Calculated properties

Formula	Case	Method	Z*(Er), mean [e]	Z*(Hf), mean [e]	Z*(Zr), mean [e]	Z*(O), mean [e]
polar orthorhombic (Pca21) Hf0.5Zr0.5O2 with Er on 6.25% of the cation sites and compensating vacancies on 1.56% of the O sites	(001)-oriented film at +2% biaxial strain, single Hf15Zr15Er2O63 special quasirandom structure	r2SCAN+rVV10	3.91	5.21	5.28	-2.62